DFT results

Formula  Symmetry  System  Method  Remark  Result
Hf2ZrMoN2  Amm2  -  PET-OMat-S (machine-learned potential)  -  ΔEf -1.05 eV per atom
monoclinic intermetallic Mn2Co2PtNi3  C2/m, #12  -  HSE06 hybrid DFT  not the ground state  calculated band gap Eg 0.00 eV
FeCo2Ni2  R3m  -0.75% biaxial strain in the (0001) plane  HSEsol  doubtful: the run may have ended in a false, metastable or unconverged electronic or spin state  magnetic moment per atom 1.67 μB per atom
trigonal intermetallic La2Au6Al  P-3m1, #164  uniaxial strain ε = +1.6% along [0001]  HSE06 hybrid DFT  -  calculated band gap Eg 0.00 eV
orthorhombic sodium sulfide NaS  Cmce, #64  +1.5% shear, axes [100] and [010]  HSE06 hybrid DFT  -  calculated band gap Eg 2.91 eV
orthorhombic hafnium oxide HfO2  Pbca, #61  -  DFT-LDA  -  effective mass of electrons 0.87 m0
alpha-NiMoO4  -  ε_biax = +0.8% in the (100) plane  r2SCAN+rVV10  doubtful  harmonic average of the effective mass of holes over crystal directions 3.910 m0
orthorhombic intermetallic Ba2MgBi2  Cmc21, #36  -  DFT (PBEsol)  -  effective mass of electrons 0.09 m0